First-principles data

| Crystal | Case | Theory | Remark | ¹¹⁵In C_Q [MHz] |
|---|---|---|---|---|
| amorphous InGaZnO4 of low density (5.24 g/cm³) | In atom (bonded to 5 O; to 6 O without the defect; 3.37 Å from the defect) at an O vacancy holding one H (charge -1; as H on metal; the missing O was bonded to 2 In and 1 Ga; nearest metals In at 1.6 Å, In at 2.0 Å, In at 2.9 Å, In at 3.5 Å and Ga at 3.5 Å) | HSE06 on r2SCAN geometries | such values missed their lab check, which had only other elements; a learned potential made the glass; metals trap two of the electrons, and in HSE06 such forms are almost never as stable as charge +1 | 298 |